Computed values

[AM05] spinel MgY₂Se₄: formation energy per atom = -1.68 eV/atom
[PBE] zinc metasilicate ilmenite (remark: doubtful: it includes the strain energy of another functional's geometry): formation energy per atom = -2.06 eV/atom [observed: ZnSiO3 (orthorhombic, Pbca): formation enthalpy = -2.554 eV/atom]
[PBE] tetragonal MnFeCoNi₉ in P4mm: formation energy per atom = -0.06 eV/atom
[vdW-DF-cx] layered perovskite potassium tetrafluoronickelate (remark: not the ground state): formation energy per atom = -2.50 eV/atom
[LDA] rhombohedral MgHg₄O₅ in R3m: formation energy per atom = -1.01 eV/atom
[PBE] TiNb2MoCo8 in P-4m2: formation energy per atom = -0.12 eV/atom
[LDA] tetragonal K₂CoNiF₆ in P4/mmm (remark: doubtful: it includes the strain energy of another functional's geometry): formation energy per atom = -2.24 eV/atom
[PBE] ZnIn2SnO6 in P-6m2: formation energy per atom = -1.40 eV/atom